Calculated properties

DFT-r2SCAN run on BN, 2D slab finished: calculated bandgap = 5.24 eV